Computed values

* CsNa2BO3(100) surface (#59), 5.9 Å thick layer: PBE mean NN distance 1.846 angstrom, z_max − z_min of the slab's atomic positions 5.276 angstrom, minimum nearest-neighbour distance 1.377 angstrom
* AlVSe4 (aluminum vanadium selenide) (#82), molybdenum on the vanadium site, substituted fraction x = 1/5: PBE (remark: doubtful: the moment doesn't fit the electron count, so bands are partly filled on this k-mesh) total magnetization of the cell 0.739 Bohr magnetons, maximum site-projected spin moment 0.411 Bohr magnetons
* SnSi2Ge3(010) surface (#44), H-passivated thin film, t = 6.1 Å: HSE06@PBE calculated minimum vertical band gap 1.645 eV
* CuAu-type LiBi, lead on the bismuth site, substituted fraction x = 1/16: r²SCAN mean distance between the dopant and its 12 nearest neighbours 3.260 angstrom, relative change in mean atomic volume -0.109 %
* In5PAs4(11-20) surface (#160), 8.6 Å thick layer: PBEsol specific surface energy 0.54 J m⁻²
* CaCo2P2 (calcium cobalt phosphide) (#139), neutral vacancy on the phosphorus sublattice, periodic cell with 25 atoms: PBE mean outward NN displacement Δr around the defect 0.116 angstrom, maximum displacement of a host atom from its unrelaxed position 0.134 angstrom
* cubic BP: PBE E_form -0.43 eV/atom [experiment: formation enthalpy -29 kcal/mol (cubic, 295 K, from violet phosphorus)]
* CrB-type SrSi (Cmcm): PBEsol (remark: doubtful) mean magnitude of the group velocity on the Fermi surface 3.581 10⁵ m/s
* CaZnF4 (calcium zinc fluoride) (#65), (010) slab, 7.1 Å thick layer: vdW-DF-cx CBM depth below vacuum 2.99 eV
* V2Mn intermetallic (#164), (0001) slab, 5.2 Å thick layer: PBE (remark: doubtful) vacuum work function 3.64 eV
* HfZrO4 (hafnium zirconium oxide) (#115), silicon on the hafnium site, substituted fraction x = 1/4: MACE-MPA-0+D3(BJ) (machine-learned potential) substitution energy E_sub 2.90 eV
* NiCu (P4/nmm), (110) surface, 3.5 Å film: PBEsol (remark: doubtful) magnetic moment 0.27 μB per atom
* SnSi7C6Ge2 (#6), neutral vacancy on the carbon sublattice (site 5 of 6), periodic cell with 32 atoms: r²SCAN electronic density of states near the Fermi level (within about 0.4 eV) 0.098 states/eV per atom
* 2H delafossite CuGaO2: SevenNet-l3i5 (machine-learned potential) E_form -1.33 eV/atom
* Li3SbO4(100) surface (#139), 6.2 Å thick layer: LDA (remark: doubtful: it includes the strain energy of another functional's geometry) specific surface energy 0.93 J m⁻²
* RbKCu2O4 (rubidium potassium copper oxide) (#38), (010) slab, 7.0 Å thick layer: PBEsol specific surface energy 0.25 J m⁻²